Calculated properties

formula; space group; system; functional; atomic volume [Å³ per atom]
GeN4SiSn; Pm; [100] axis strained uniaxially by -0.5%; PET-OMat-S+D3(BJ) (machine-learned potential); 12.7